Simulation summary

Within r²SCAN, an O atom (bonded to 2 Ga and 1 Zn; 3.71 Å from the defect) at interstitial H (charge +1; as a hydroxyl; nearest metals Ga at 2.4 Å, Ga at 2.4 Å, Ga at 2.8 Å, Zn at 3.0 Å and Ga at 3.1 Å) in amorphous In-Ga-Zn oxide (In:Ga:Zn = 1:4:1) (remark: such values missed their lab check; a learned potential made the glass) is found to have a ¹⁷O quadrupole coupling constant (C_Q) of 5.19 MHz and a quadrupolar asymmetry of 0.55. Within rev-vdW-DF2, CH3OH* dissociation to CH2OH* and H* on the Ru(10-15) surface with 1.8 preadsorbed EtCp ligands per nm² (lateral cell area: 1.69 nm²) (remark: this method missed its lab check on clean surfaces' barriers) is found to have an activation barrier relative to the adsorbed reactant of 0.58 eV and an Ea,rev (from separately adsorbed products) of 1.02 eV. Within HSE06, Si at the C site near the SiO2/polar 4H-SiC interfaces, model no. 3 (SiO2 on silicon-face (0001) 4H-SiC, site in the SiC 0.7 Å away from interface 1, with 4 nearest-neighbour Si) (remark: one site in one model) is found to have a net spin moment, q = +2 of 0.00 μB, a nearest-neighbor distance of the Si atom, to O, charge state +2 of 1.834 Å and an intrinsic atomic orbital charge, Si atom, q = +2 of 0.21 e. Al replacing Si at the coincidence heterointerface of the tetragonal polymorph of MoSi2, (110) face, and the N-terminated (111) face of TiN (one solute atom per 0.71 nm², with TiN strained 0.9% and 0.6% to fit a 4:9 surface-cell match at 0.1° rotation) was studied in RPBE (remark: the same calculation in r2SCAN missed its lab check; an idealized interface, with no sites tried inside the TiN; the fracture surfaces are metastable), where its solute-induced change in the work of separation per solute atom in the Rice-Wang model, solute on the TiN side after fracture (negative = embrittling) equals 0.07 eV. Within r2SCAN ΔSCF on HSE06 geometries, a Si atom (bonded to 3 N at 1.71 to 1.79 Å and 1 Se at 2.27 Å; bonded to the added Se; 2.1 Å into the amorphous Si3N4 from the interface at the metal face (0001) of Al0.25Ga0.75N) at an N dangling bond (backed by two Si and one Al) with Se in place of the N (charge 0; 1.4 Å into the amorphous Si3N4 from the interface at the metal face (0001) of Al0.25Ga0.75N) in a stack of Si3N4 on polar-face Al0.25Ga0.75N (remark: atoms' shifts narrowly missed their lab check; one small model of the interface; the frozen core made Si's shifts 12% too large in test molecules) is found to have a Si 2p BE shift vs. the same atom without the defect of -0.39 eV. an extra Ru atom in amorphous WO3 (charge +3, mean over cells) was studied in r²SCAN (remark: not checked against measurements; a learned potential made the glass; a lower path may be missing; the glass settles at the lowest site, which raises the barrier), where its energy barrier to migrate 10 Å from the most stable site equals 2.59 eV. the reaction AlH3(N(CH3)3)* → AlH2(N(CH3)3)* + H* on Al/Ni-terminated NiAl(110) precovered with 1.2 iPr-amd per nm² (1.64 nm² cell, iPr-amd: N,N'-diisopropylacetamidinate) was studied in rev-vdW-DF2 (remark: this method missed its lab check on clean surfaces' barriers; the clean surface's cell may differ in width), where its ΔEa,app (covered − clean), with gas-phase reference states equals 0.37 eV. An In atom (bonded to 6 O; 3.25 Å from the defect) at an O vacancy (charge +2; the missing O was bonded to 2 In and 2 Zn; nearest metals In at 2.1 Å, Zn at 2.4 Å, In at 2.6 Å, Zn at 2.8 Å and Zn at 2.8 Å) in amorphous multicomponent oxide with In, Ga and Zn cations in a mole ratio of 5:1:3 was studied in LAK on r2SCAN geometries (remark: such values missed their lab check, which had only other elements; a learned potential made the glass; includes a lasting rearrangement of the glass), where its ¹¹⁵In quadrupole coupling C_Q (eQV_zz/h) equals -170 MHz.